According to DFT (PBEsol), monoclinic PbRu3O8 (C2/m, No. 12) has a near-Fermi-level density of states (DOS, window half-width ≈ 0.4 eV) of 0.596 states/eV per atom.